Calculated properties

At the MACE-MPA-0 (machine-learned potential) level, a N substitutional on C (NC) in MAX-phase Ta2GaC (1 in 8) shows a ΔE_sub of -0.29 eV. According to PBEsol, a (11-20) film of HfWC (about 8 Å thick, with Ta for the outermost Hf) has a density of states N(E) averaged over approximately E_F ± 0.2 eV of 0.596 states/eV per atom. At the PBEsol level, a N substitutional on O (NO) (next to 2 Si) in TiSi2O6 (No. 21) (16.7% N) shows a net spin magnetic moment per cell of 1 μB and a largest atomic spin magnetic moment of 0.481 μB. At the PBEsol+D3(BJ) level, a neutral Sb vacancy in L-SbOF (Pnma) (24-atom cell) shows a net spin magnetic moment per cell of 1 μB and a largest atomic spin magnetic moment of 0.262 μB. At the MACE-MPA-0+D3(BJ) (machine-learned potential) level, H5P3O10 (No. 2) shows an E_f of -1.81 eV atom⁻¹. At the PBE level, a neutral Ge vacancy in Ge2SiC (P-4m2) (32-atom cell) shows a density of states N(E) averaged over approximately E_F ± 0.4 eV of 0.193 states/eV per atom. According to SevenNet-l3i5 (machine-learned potential), SrSc2HfGe2 (No. 107) has a shear modulus (VRH average) of 25.15 GPa, a modulus of elasticity (Hill average) of 66.55 GPa, a C11 of 88.58 GPa, a C12 of 61.75 GPa, a C13 of 41.41 GPa and a C33 of 98.74 GPa. According to PBE, Ta2NbGe6 (No. 21) has an E_f of -0.28 eV atom⁻¹. At the PBEsol+D3(BJ) level, AlBN2 (No. 156) shows a calculated minimum direct energy gap of 5.017 eV. Measurements on ZrO2 (P42/nmc) find a band gap of 5.8 eV (tetragonal). According to PBE0@PBE, tetragonal zirconia has a calculated widest DOS gap near the Fermi level E_F of 6.804 eV and a calculated energy separation between the highest filled and lowest empty states of 6.804 eV. At the SevenNet-0 (machine-learned potential) level, a neutral S vacancy (site 2 of 2) in BaPbS2O8 (Pmc21) (24-atom cell, from the pure elements) shows a formation energy E_f of 8.59 eV. According to AM05, the (100) surface of ZrVSi (No. 129) (11.1 Å film) has an E_vac − E_F of 3.86 eV.